Calculated properties

Compound  Symmetry  Functional  Remark  Result
La6Sb2AsTe3  C2/m  r2SCAN+rVV10  metallic, and in good metals electrons carry most of the heat  B/G ratio 1.84; longitudinal wave velocity 4.05 km/s; speed of sound (transverse waves) 2.28 km/s; average sound speed v_avg 2.53 km/s; Debye characteristic temperature 234 K; minimum lattice thermal conductivity κ_min 0.46 W/(m K)
SrIn2P2  R-3m, #166  r2SCAN+rVV10  -  in-plane (ab) electron effective mass 0.13 mₑ; effective electron mass in the c direction 0.091 mₑ
CaPbBr4  P2/m  r2SCAN shifted to the HSE06 gap with spin–orbit coupling  -  refractive index n (λ → ∞) 2.03; ε∞ 4.12; real part of the complex refractive index at 589 nm 2.12; long-wavelength birefringence 0.098; refractive-index anisotropy at 589 nm 0.114; Abbe no. 15
CaV2O4  R3m, #160  r2SCAN+U  -  B/G ratio 3.22; longitudinal wave velocity 7.23 km/s; speed of sound (transverse waves) 3.39 km/s; average sound speed v_avg 3.81 km/s; Debye characteristic temperature 495 K; minimum lattice thermal conductivity κ_min 1.5 W/(m K)
Mn3CrSe6  R-3, #148  r²SCAN  -  D(EF) 0.36 per eV per atom
AgTi2Te4  P-1, #2  r2SCAN+rVV10  -  avg. Bader vol. (Ag) 19.5 Å³; avg. Bader vol. (Ti) 11.4 Å³; avg. Bader vol. (Te) 34.7 Å³
Ag5Sn2Te7  C2, #5  r2SCAN+rVV10  -  formation energy from the elements -0.1 eV per atom
WRhPt2  I-4m2, #119  r²SCAN  -  unscreened Drude ħω_p 5.29 eV; minimum principal-axis bare plasma energy ħω_p,min 5.24 eV; solar absorptance of an opaque sample 37 %; daylight transmittance of a 10 nm film 8 %; hyperbolic bandwidth 0.00 eV; mean imaginary dielectric constant ε₂ due to interband transitions at wavelengths of 800 to 2500 nm 38
Ca5GeSe6  C2/m, #12  r2SCAN+rVV10  -  Ge-site Vzz -0.144 ×10²¹ V/m²; EFG asymmetry (Ge) 0.21; abs(CQ) for Ge 0.683 MHz; highest pure quadrupole resonance frequency of germanium 0.113 MHz
Tl2PaTe3O12  R-3m, #166  r²SCAN  -  density of states at the Fermi energy including spin-orbit interaction 0.09 per eV per atom
BaSrRhGa  R3m, #160  r2SCAN+rVV10  metallic, and in good metals electrons carry most of the heat  B/G ratio 3.59; longitudinal wave velocity 2.68 km/s; speed of sound (transverse waves) 1.21 km/s; average sound speed v_avg 1.36 km/s; Debye characteristic temperature 125 K; minimum lattice thermal conductivity κ_min 0.27 W/(m K)
RbNiBr3  P63/mmc  r2SCAN+U+rVV10  -  separation of the two highest valence bands in the VBM spin channel 0.00 eV
Au4In3Sn  Pmm2, #25  r²SCAN  -  avg. Bader vol. (Au) 23.4 Å³; avg. Bader vol. (In) 18.7 Å³; avg. Bader vol. (Sn) 20.2 Å³
grossite calcium dialuminate  -  r²SCAN  -  avg. Bader vol. (Ca) 12.2 Å³; avg. Bader vol. (Al) 3.5 Å³; avg. Bader vol. (O) 17.4 Å³
C11H15Cl6NO3  P2_1, #4  r2SCAN+rVV10  -  avg. Bader vol. (C) 7.1 Å³; avg. Bader vol. (H) 5.7 Å³; avg. Bader vol. (O) 17.2 Å³; avg. Bader vol. (N) 13.6 Å³; avg. Bader vol. (Cl) 28.1 Å³
Zr11VO24  Pmm2, #25  r2SCAN+U  -  compression modulus 192 GPa